{"formula": "prereactive complex in the gas-phase abstraction reaction of YCl3 with SiH3 forming YCl2 and SiH3Cl", "case": "spin multiplicity 2", "xc": "ωB97X-D3(BJ)", "Y–Cl distance (bond broken in the reaction) [angstrom]": 2.47, "Mayer bond order for the yttrium–chlorine bond that undergoes cleavage in the reaction": 0.90, "d(Si–Cl) for the bond formed by the reaction [angstrom]": 3.12, "Si-Cl Mayer bond order (bond formed by the reaction)": 0.13}
{"formula": "amorphous InGaZnO4 (cooled at 270 K/ps)", "case": "O atom (bonded to 3 Ga; to 2 Ga without the defect; 3.64 Å from the defect) at interstitial H (charge -1; as a hydroxyl; nearest metals Ga at 2.5 Å, Ga at 2.6 Å, Zn at 2.6 Å, Ga at 2.8 Å and Zn at 2.9 Å)", "xc": "r²SCAN", "remark": "not checked against measurements; a learned potential made the glass; it may ionize in a larger cell; metals trap two of the electrons, and in HSE06 such forms are almost never as stable as charge +1; without the cell's charged background, about 0.2 eV higher per unit of positive charge; with the core hole its sign may differ", "O 1s XPS binding energy shift (initial-state approximation) referenced to the mean of all O sites in the defect-free film [eV]": 0.24, "initial-state chemical shift of the O 1s XPS binding energy from the same atom's defect-free value [eV]": 0.32}